{"formula": "Bi4SOSe2Cl4", "sg": "Cm", "xc": "PET-OMat-S+D3(BJ) (machine-learned potential)", "remark": "doubtful: it relaxed to a cell whose proportions differ from the given one's by over 8%; without LO-TO splitting", "maximum zone-center phonon frequency (no LO-TO splitting) [cm-1]": 418}
{"formula": "MgZnK2F6", "sg": "Fm-3m", "xc": "DFT-r2SCAN", "remark": "without LO-TO splitting", "maximum zone-center phonon frequency (no LO-TO splitting) [cm-1]": 526}